Simulation summary

[DFT (r2SCAN)] UO2F2 [No. 166], 2D slab, 4-layer: ionization energy = 9.13 eV